HfZrRuIr (space group F-43m) was studied in DFT (r2SCAN), where its bare conduction-electron plasma energy E<sub>p</sub> equals 5.49 eV, its lowest plasmon excitation energy equals 13.96 eV, its percentage of solar radiation absorbed by an opaque slab equals 45 %, its T<sub>lum</sub> (film thickness 10 nm) equals 28 % and its absorptive part ε<sub>2</sub> of the interband dielectric function averaged from 800 to 2500 nm equals 23.
ZnNi<sub>5</sub>Te (space group No. 123) was studied in DFT (r2SCAN), where its L* equals 85, its CIELAB a* (+ red, − green) equals -1, its color parameter b* equals 9 and its CIELAB chroma C* equals 9.
In<sub>2</sub>CuPd<sub>4</sub>Y (space group No. 166) was studied in DFT (r2SCAN), where its reflectance at 450 nm equals 40 %, its reflectance at 550 nm equals 49 %, its reflectance at 633 nm equals 61 % and its reflectance at 650 nm equals 63 %.
CuNbGe (space group No. 129) was studied in DFT (r2SCAN), where its formation enthalpy equals -0.34 eV per atom.